DFT results

Crystal  Symmetry  Functional  Computed VBM–CBM gap [eV]
K2AgBiCl6  Fm-3m, #225  hybrid DFT (HSE06)  2.71
Bi3AlO6  R3, #146  r²SCAN+D4  2.58